compound  system  functional  remark  base-10 logarithm of the equilibrium fractional coverage of the intact adsorbate at 400 °C, without reactions
amorphous SiO2 with 4.1 OH/nm²  MoO2Cl2 adsorbed on a full inhibitor layer of (dimethylamino)trimethylsilane (bound by SiMe3(NMe2) + H* → SiC3H9* + C2H7N; 2.8 per nm²), less one molecule per cell,, 1.45 nm² supercell, gas pressure 10 Pa  transition-state theory on optB88-vdW//r2SCAN+rVV10  not checked against measurements; one patch of a glass that a learned potential made; the slab has a lower form; with estimated vibrations  -9.1